| formula | symmetry | method | remark | enthalpy of mixing ΔH_mix from the P2/m end members K2ThSnSe4 and K2ThSnS4 [meV per atom] |
|---|---|---|---|---|
| K2S2Se2SnTh | No. 10 | B1WC | doubtful: it includes the strain energy of another functional's geometry | 21.58 |